formula, space group, functional, result
γ-BiB3O6, P21/c, r2SCAN meta-GGA, single-crystal elastic constant C44 90.3 GPa; single-crystal elastic constant C55 120 GPa; single-crystal elastic constant C66 96.6 GPa; single-crystal elastic constant C15 -5.6 GPa; single-crystal elastic constant C25 0.3 GPa; single-crystal elastic constant C35 -27.4 GPa
Pd₅Au₄Al₄, "I4/m, #87", r2SCAN meta-GGA, single-crystal elastic constant C16 -2.6 GPa
Zr₃AgC, "Cmcm, #63", r2SCAN meta-GGA, single-crystal elastic constant C44 58.4 GPa; single-crystal elastic constant C55 74.1 GPa; single-crystal elastic constant C66 35.5 GPa
Tb₃Ag₃Ga₈, "Immm, #71", r2SCAN meta-GGA, single-crystal elastic constant C11 150 GPa; single-crystal elastic constant C12 75.0 GPa; single-crystal elastic constant C13 58.9 GPa; single-crystal elastic constant C22 143 GPa; single-crystal elastic constant C23 53.6 GPa; single-crystal elastic constant C33 141 GPa
Sc2PtCuAl4, Amm2, r2SCAN meta-GGA, single-crystal elastic constant C11 161 GPa; single-crystal elastic constant C12 103 GPa; single-crystal elastic constant C13 65.8 GPa; single-crystal elastic constant C22 221 GPa; single-crystal elastic constant C23 52.3 GPa; single-crystal elastic constant C33 224 GPa
Tm₂Co₂Al, "Immm, #71", r2SCAN meta-GGA, single-crystal elastic constant C11 149 GPa; single-crystal elastic constant C12 75.8 GPa; single-crystal elastic constant C13 80.2 GPa; single-crystal elastic constant C22 179 GPa; single-crystal elastic constant C23 51.8 GPa; single-crystal elastic constant C33 113 GPa
Mn₃FeP₄, "Pm, #6", r2SCAN meta-GGA, single-crystal elastic constant C46 -0.1 GPa
PdV2O6, C2/c, r2SCAN meta-GGA, single-crystal elastic constant C11 177 GPa; single-crystal elastic constant C12 72.4 GPa; single-crystal elastic constant C13 23.5 GPa; single-crystal elastic constant C22 71.0 GPa; single-crystal elastic constant C23 35.4 GPa; single-crystal elastic constant C33 110 GPa
HfFeAl5, P4/mmm, r2SCAN meta-GGA, single-crystal elastic constant C11 231 GPa; single-crystal elastic constant C12 37.5 GPa; single-crystal elastic constant C13 59.8 GPa; single-crystal elastic constant C33 223 GPa; single-crystal elastic constant C44 81.8 GPa; single-crystal elastic constant C66 70.8 GPa
Ca5Ni3, I4/mcm, r2SCAN meta-GGA, single-crystal elastic constant C11 62.5 GPa; single-crystal elastic constant C12 23.9 GPa; single-crystal elastic constant C13 28.8 GPa; single-crystal elastic constant C33 54.3 GPa; single-crystal elastic constant C44 15.9 GPa; single-crystal elastic constant C66 21.1 GPa
ZrTaRu2Si2, Pm, r2SCAN meta-GGA, single-crystal elastic constant C44 134 GPa; single-crystal elastic constant C55 124 GPa; single-crystal elastic constant C66 125 GPa; single-crystal elastic constant C15 1.0 GPa; single-crystal elastic constant C25 -4.1 GPa; single-crystal elastic constant C35 2.9 GPa
ScCu₅, "F4̄3m, #216", r2SCAN meta-GGA, single-crystal elastic constant C11 197 GPa; single-crystal elastic constant C12 105 GPa; single-crystal elastic constant C44 52.6 GPa